PRuSe [P2_1/c] by r²SCAN -> lattice parameter along the a axis 5.936 Å, lattice parameter b 5.949 Å, length of lattice vector c 6.016 Å, crystal density 7.116 g cm⁻³, avg. NN distance r_NN 2.393 Å, cell angle beta (conventional cell) 112.0 °; vs measured: density = 7.14 g/cm³ (arsenopyrite type, 298 K, X-ray density)
ZrSnS2Se2 [P3m1], Cl substituting for S (next to 3 Zr), 25% Cl by r2SCAN+D3(BJ) -> lattice parameter along the a axis 3.716 Å, length of lattice vector c 12.15 Å, average distance from the impurity site to the 3 nearest atoms 2.676 Å, relative change in mean atomic volume -0.460 %
Ag2Au6Mn [C2/m] by r²SCAN -> lattice parameter along the a axis 9.230 Å, lattice parameter b 4.048 Å, length of lattice vector c 8.761 Å, crystal density 15.55 g cm⁻³, avg. NN distance r_NN 2.865 Å, cell angle beta (conventional cell) 108.7 °
SeTa2 [P4/nmm], Fe-on-Ta substitution (14-fold site), 1 in every 16 substituted by r2SCAN+D3(BJ) -> lattice parameter along the a axis 3.349 Å, length of lattice vector c 9.928 Å, average distance from the impurity site to the 14 nearest atoms 2.989 Å, relative change in mean atomic volume -0.706 %